DFT results

Task: estimate the HISS result for the (110) face of cubic AlRuNbMg in F-43m (slab thickness = 13.3 Å).
Answer: calculated bandgap energy 0.00 eV

Q: What does r2SCAN meta-GGA give for the (11-20) face of hexagonal AuSrAs in P-6m2 (slab thickness = 6.7 Å)?
A: The surface energy γ is 0.84 J/m².

Task: estimate the HSE06 hybrid DFT result for the (100) face of orthorhombic Sn2Cu2La3 in Immm (slab thickness = 10.9 Å) (remark: doubtful: it includes the strain energy of another functional's geometry).
Answer: surface energy γ 1.13 J/m²

Task: estimate the MS-B86bl result for carbon incorporated on the nitrogen sublattice (C_N) (site 1 of 8) in trigonal Mo3TiN4 in P3m1 (dopant: C, 12.5%).
Answer: electronic density of states near the Fermi level (within about 0.4 eV) 0.386 states/eV per atom